First-principles data

DD-PBE0 gives a Bi_{In}^0 center in BiInF6 in R-3, No. 148 (32-atom cell) a calculated largest eigenvalue gap in the neighborhood of the Fermi level of 7.199 eV and a calculated HOMO-LUMO energy gap ΔE_HL of 7.199 eV.
hybrid DFT (HSE06) gives a Se_{Mo}^0 center (next to 2 S, 2 Se and 2 Te) in Mo4SSe3Te4 in P1, No. 1 (24-atom cell) a calculated largest eigenvalue gap in the neighborhood of the Fermi level of 0.283 eV and a calculated HOMO-LUMO energy gap ΔE_HL of 0.200 eV.